Q: What does HSE06 give for a copper atom occupying an antimony lattice site (Cu_Sb) in antimonselite (antimony(III) selenide) (Wyckoff position 4c, coordinated by 5 Se at an average distance of 2.84 Å) (remark: this charge state isn't settled)?
A: The nearest-neighbor Cu-Se distance (charge state -4) is 2.38 Å and the off-center distance of the Cu dopant, charge state -4 is 0.93 Å.